DFT results

Within HSE06, CsNp(SO4)2 (P21/c) is found to have a computed band gap of 4.1 eV.
Within r2SCAN+U, TlMnAlF6 (P312) is found to have an unsigned on-site spin magnetic moment (Mn, w/ SOC) of 4.27 μ_B and a total spin moment M_spin with spin–orbit coupling (SOC) of 5.00 μB per formula unit.